crystal; symmetry; case; theory; OH adsorption energy (HSE06) [eV]
orthorhombic Fe2Sr2O5; Fmmm, No. 69; (012) surface, slab: large; the study of adsorption in HSE06 (starting from r2SCAN's structures); 0.19
wolframite-type scandium tantalate; -; (11-1) surface; the study of adsorption in HSE06 (starting from r2SCAN's structures); 1.87
MgMo2O7; P21/c; (001) surface; the study of adsorption in HSE06 (starting from r2SCAN's structures); 2.55
delta-strontium metasilicate; -; (001) surface; the study of adsorption in HSE06 (starting from r2SCAN's structures); 2.29